Simulation summary

[r2SCAN] Ti2HfCN2 [P3m1], P_N (next to 3 Hf and 3 Ti), 25% P substitution: DOS near EF (about ±0.4 eV) = 0.312 states/eV per atom
[PBEsol] FeCoNi [P3m1]: DOS near EF (about ±0.4 eV) = 1.158 states/eV per atom, degree of spin polarisation around EF = -54.74 %, maximum site-projected spin moment = 2.438 Bohr magnetons
[LDA] alpha-MnTe [P63/mmc] (remark: not the ground state): DOS near EF (about ±0.4 eV) = 0.939 states/eV per atom, degree of spin polarisation around EF = -28.63 %, maximum site-projected spin moment = 3.534 Bohr magnetons [experiment: ordered moment 5 μB (NiAs type, for Mn)]
[SCAN] Ru2CoNiAl4 [R-3m], Pd_Ru, 1 out of 8: DOS near EF (about ±0.4 eV) = 0.249 states/eV per atom
[r2SCAN] Sr5CaNb2O8 [I4/mmm]: DOS near EF (about ±0.4 eV) = 0.492 states/eV per atom
[WC] TaNbRu3Co3 [P4mm]: DOS near EF (about ±0.4 eV) = 1.148 states/eV per atom
[r2SCAN] HfNb3Al2C2 [P3m1], Nb_Hf^{0}, 32-atom supercell: DOS near EF (about ±0.4 eV) = 0.340 states/eV per atom
[PBEsol] Na5NiSO2 [P4/mmm], Va_Ni^{0}, 36-atom supercell (remark: doubtful): DOS near EF (about ±0.4 eV) = 0.358 states/eV per atom, degree of spin polarisation around EF = -66.42 %